DFT results

We ran r2SCAN on Li2AgLuCl6 in C2/m and found that its net magnetization is 0.0 μ_B/atom.
When W2La3Li3O12 in P1 is calculated with r2SCAN, the formation enthalpy is -2.9 eV/atom.
We ran HSE06 on thallium magnesium trichloride (TlMgCl3) in Cmcm and found that its calculated electronic band gap is 4.4 eV.
When NiCoSi in P63/mmc (double counting: fixed, kelvin: 600) is calculated with PBEsol+DMFT at 600 K with a fixed double counting, the magnetic-ion character at the poorer band edge in DMFT, set to 0 if gapless or if a wide band determines the gap is 0.0 %.
We ran HSEsol on BaLiBr3 in Pnma and found that its calculated Eg^dir is 4.71 eV, its mass density is 4.63 g/cc and its energy relative to competing phases is 26 meV/atom.
When U3Sb2N2 in I4/mmm is calculated with HSE06, the net magnetization is 0.9 μ_B/atom.
When uranium difluoride dioxide (UO2F2) in R-3m is calculated with r2SCAN+rVV10, the mass density is 6.67 g/cc, the energy relative to competing phases is -96 meV/atom and the cohesive energy (E_coh) is 6.16 eV/atom. Experiment gives it a density of 6.37 g/cm³ (computed from X-ray data).
We ran r2SCAN on EuPt5H4 in Cmmm (remark: the magnetic order is undecided) and found that its largest site-resolved magnetic moment is 6.68 μ_B, its spontaneous magnetization is 0.64 T, its absolute spin polarisation at the Fermi level is 19 % and its energy change from FM to the most stable non-FM ordering is 1 meV per magnetic atom.
When Fe3Ni3Se5S3 in R3m is calculated with r2SCAN, the net magnetization is 0.0 μ_B/atom.
We ran r2SCAN with spin-orbit coupling on NaBiW2O8 in I-4 and found that its spin splitting at the top of the valence band with the r2SCAN meta-GGA is 53 meV, its r²SCAN spin-splitting energy ΔE at the CBM is 249 meV and its valley splitting at the valence band maximum (r2SCAN) is 53 meV.
When diiron trioxide (Fe2O3) in C2/c is calculated with HSE06+D3, the calculated Eg^dir is 3.39 eV and the mass density is 4.92 g/cc. Measurements on Fe2O3 (corundum, R-3c) find a smallest direct gap of 2.58 eV (photoelectrochemical spectral response). Measurements on Fe2O3 (hematite, R-3c) find a density of 5.25 g/cm³.
We ran r2SCAN+U on MnZnO2 in P-4m2 and found that its net magnetization is 0.0 μ_B/atom.
We ran r2SCAN+U+V (U and V by linear response) on MnCoMgF6 in P42nm (element: Mn) and found that its band gap calculated with r²SCAN+U+V is 4.94 eV.
When NaK2Sb in P63/mmc is calculated with HSE06, the calculated electronic band gap is 0.9 eV.
We ran r2SCAN+rVV10 on IrSbTe in P213 and found that its formation enthalpy is -0.5 eV/atom.
We ran r2SCAN on InCo2Se4 in Pmn21 and found that its largest site-resolved magnetic moment is 2.21 μ_B, its spontaneous magnetization is 0.00 T, its absolute spin polarisation at the Fermi level is 0.0 % and its energy change from FM to the most stable non-FM ordering is -93 meV per magnetic atom.
We ran r2SCAN on SnYb3N in Pm-3m and found that its average volume per atom is 22 Å^3/atom.
When CrVWO6 in P42nm is calculated with r2SCAN+U, the calculated Eg^dir is 1.23 eV.
We ran PBEsol on LT-PtTiGe and found that its net magnetization is 0.0 μ_B/atom.
When AlTiSi2 in I4/mmm is calculated with PBE, the formation enthalpy is -0.3 eV/atom.
When K5Na3S4 in Pm is calculated with HSEsol, the net magnetization is 0.0 μ_B/atom.
When CaCu2MgN2 in P-4m2 is calculated with HSE06, the calculated electronic band gap is 1.8 eV.
We ran r2SCAN+rVV10 on Hf5Si3B in P63/mcm and found that its formation enthalpy is -0.8 eV/atom.
When Pt4GdRb in F-43m is calculated with r2SCAN, the net magnetization is 1.2 μ_B/atom.